Within HSE06 hybrid DFT, V2S3 (P-1, #2) is found to have a high-frequency dielectric constant ε∞ of 11.8, a refractive index (RI) of 3.44, a birefringence δ of 0.465, a sub-bandgap reflectance of 0.302 and an electronic polarizability volume of 16.1 Å³ per formula unit.